Computed values

HgZnTe₂ (space group P3m1) was studied in LC-ωPBE, where its calculated VBM–CBM gap equals 5.13 eV.

Ir2CoPdSi2 (space group P3m1) (-2% biaxial strain in the (0001) plane) was studied in optB88-vdW, where its magnetic moment equals 0.12 Bohr magnetons per atom.

Ga₂Al₅As₄Bi₃ (space group R3m) (on the lattice of Ga2Al5P4Bi3) was studied in PBEsol, where its elastic stiffness constant C33 equals 131.4 GPa, its elastic stiffness constant C44 equals 23.07 GPa, its Poisson's ratio (Hill) equals 0.330, its isotropic aggregate VP equals 4.355 km s⁻¹, its aggregate shear-wave velocity VS equals 2.192 km s⁻¹ and its θD from elastic constants equals 251.1 K.

Within r2SCAN, Ti₁₅Ru (space group Pm-3m) is found to have a formation energy of -0.02 eV per atom.